r2SCAN+rVV10 run on layered hexagonal GaN doped with 8.33 cat% Cr, held flat, zero stress, one Ga44Cr4N48 special quasirandom structure (SQS) (remark: not checked against measurements) finished: a = 3.323 angstrom, unit-cell parameter c = 4.622 angstrom
GGA-PBEsol run on (Si, C)-codoped rock-salt Al0.67Sc0.33N with 4.17% of the cations replaced by Si and 4.17% of the anions by C, zero stress, one Al30Sc16Si2C2N46 special quasirandom structure (SQS) (remark: not checked against measurements) finished: a = 4.212 angstrom
DFT-LDA run on w-ZnO:Mn with Mn at 25% of cation sites, zero stress, one Zn36Mn12O48 special quasirandom structure (SQS) (remark: not checked against measurements; an electronic state is unsure) finished: a = 3.212 angstrom, unit-cell parameter c = 5.198 angstrom
DFT-LDA run on zinc blende AlN with Ca on 4.17% of the cation sites and Sn on 4.17% of the cation sites, stress-free, one quasi-random Al44Ca2Sn2N48 cell (remark: not checked against measurements) finished: a = 4.398 angstrom
r2SCAN+rVV10 run on NaCl-type AlN with 2.08% Li and 4.17% Si substitution on the cation sublattice, zero stress, one Al45Si2LiN48 special quasirandom structure (SQS) (remark: not checked against measurements) finished: a = 4.030 angstrom
r2SCAN meta-GGA run on B3-type ZnS with Mg at 41.7% cation-site occupancy, zero stress, one Zn28Mg20S48 special quasirandom structure (SQS) (remark: not checked against measurements) finished: a = 5.504 angstrom
r2SCAN+rVV10 run on layered hexagonal (held flat) ZnO with Li on 8.33% of the cation sites and Sc on 8.33% of the cation sites, stress-free, one quasi-random Zn40Li4Sc4O48 cell (remark: not checked against measurements) finished: a = 3.423 angstrom, unit-cell parameter c = 4.444 angstrom
GGA-PBEsol run on Ho-doped polar orthorhombic ZrO2 (Pca2₁) with Ho on 12.5% of cation sites and charge-compensating vacancies on 3.12% of O sites, zero stress, one Zr28Ho4O62 special quasirandom structure (SQS) (remark: not checked against measurements; a more distorted form of the stress-free polar phase is lower) finished: a = 5.270 angstrom, unit-cell dimension along the b axis = 5.090 angstrom, unit-cell parameter c = 5.139 angstrom